Simulation summary

Compound & System & Theory & Remark & E$_{seg}$ at the most stable site (reference: most stable site in bulk Cu, negative = bound) [eV] \\
\hline
H at the Σ9 (221)[1-10] symmetric tilt grain boundary in fcc Cu & solute concentration per unit boundary area: 1.3 nm⁻² & PBEsol & the same calculation in r2SCAN missed its lab check & -0.18 \\